DFT results

Formula, Symmetry, Functional, Remark, Result, observed
Cu₄CdCaO₆, "P2₁/m, #11", SevenNet-l3i5 (machine-learned potential), -, cell volume per atom 13 Å³ per atom, -
scheelite lanthanum orthoniobate, -, HSE06+BSE, doubtful, binding energy of the lowest zero-momentum exciton 0.903 eV; excitation energy of the lowest-lying bright excitonic state 5.167 eV; n(589 nm) with excitonic effects 2.164, "LaNbO4 (C2/c): refractive index = 2.087 (at 589 nm, least principal value)"
PdBa₄, "Pm-3m, #221", HISS, -, min. optical phonon freq. at Γ (imag. as negative) 43.30 1/cm, -
Al₂Ni₃Mn, "P-3m1, #164", DFT (PBEsol), -, density of states within about 0.4 eV of the Fermi energy 0.597 states/eV per atom; spin polarization near EF -22.38 %; highest spin moment of any atom 3.240 μB, -